Q: What does GGA-PBEsol give for SrSnCl$_{6}$ (Fm$\bar{3}$m, no. 225) (remark: doubtful)?
A: The directionally averaged hole effective mass (harmonic mean) is 2.166 m₀.

Task: estimate the LDA result for Cs$_{2}$KAlH$_{6}$ (Fm$\bar{3}$m, no. 225).
Answer: directionally averaged hole effective mass (harmonic mean) 1.994 m₀, G$_{H}$ 20.01 GPa, Young's modulus (Voigt–Reuss–Hill average) 48.53 GPa, second-order elastic constant C$_{11}$ 57.94 GPa and second-order elastic constant C$_{12}$ 13.27 GPa

Q: What does GGA-PBEsol give for ordered AlP$_{0.8}$Sb$_{0.2}$ (Imm2, no. 44)?
A: The directionally averaged hole effective mass (harmonic mean) is 0.340 m₀, the G$_{H}$ is 41.53 GPa, the Young's modulus (Voigt–Reuss–Hill average) is 105.9 GPa, the Poisson's ratio (Voigt–Reuss–Hill average) is 0.275 and the Vickers hardness (empirical model) is 6.271 GPa.

Task: estimate the SG4 result for strontium hexafluorozirconate (Fm$\bar{3}$m, no. 225) (remark: doubtful).
Answer: directionally averaged hole effective mass (harmonic mean) 6.213 m₀